Crystal & Symmetry & Case & Theory & Remark & Result \\
\hline
laurionite (HPbOCl) & - & Sb on the Pb site, site fraction 1/8 & rev-vdW-DF2 & - & net spin moment of the cell 0.999 μB; largest spin moment on one atom 0.325 μB \\
wurtzite GaP & P63mc & neutral Ga vacancy, under -1.5% of biaxial strain in the (0001) plane, 36-atom cell & r²SCAN+D3(BJ) & - & net spin moment of the cell 1.074 μB; largest spin moment on one atom 0.119 μB \\
HfZr5N6 & C2/m & - & r²SCAN+rVV10 & - & density of states within about 0.4 eV of the Fermi level 0.306 states/eV per atom \\
Sn3C2Ge & P3m1 & (11-20) surface, 3.8 Å film & DFT-PBEsol & - & surface energy 0.74 J/m2 \\
WC-type molybdenum monocarbide & - & (11$\bar{2}$0) face, 8.7 Å thin film & DFT-PBEsol & - & mean distance to the nearest neighbour 2.114 Å; distance between the film's outermost nuclei 7.050 Å; shortest distance between two atoms 2.017 Å \\
Nb2WCrN2 & P4mm & (110) surface, 8.7 Å film & optB88-vdW & doubtful: it includes the strain energy of another functional's geometry & surface energy 2.49 J/m2 \\
AlN & - & sheet & WC & - & ionization energy 5.40 eV \\
Rh1 Ru1 & R$\bar{3}$m & - & MACE-MPA-0 (machine-learned potential) & - & energy of formation 0.07 eV/atom \\